Simulation summary

Q: What does r2SCAN+rVV10 give for B3 zinc oxide (remark: or more)?
A: The smallest splitting between the lowest and next conduction bands near the conduction band minimum is 5.00 eV and the vertical energy gap from the conduction band edge to the next band up is 5.00 eV.